{"compound": "zinc-doped tetragonal ZrO₂ (space group P42/nmc) with Zn on 3.12% of its cation sites and compensating vacancies on 1.56% of its O sites", "system": "0% biaxial strain relative to the polar phase's (111) plane, lowest-energy orientation for this phase, one Zr₃₁ZnO₆₃ SQS cell", "method": "r2SCAN+rVV10", "remark": "this method missed its lab check", "energy difference from the polar Pca2_1 film, E − E_film(Pca2_1) [meV per formula unit]": 13.2}
{"compound": "an extra La atom in amorphous Ir45Ta55", "system": "relaxed from the largest voids, mean over sites", "method": "PBEsol on r2SCAN geometries", "remark": "not checked against measurements; a learned potential made the glass; other atoms move most in some hops; some hops end in hardly any well", "transition-state solution energy for the easiest hop, relative to bulk lanthanum [eV]": 3.90}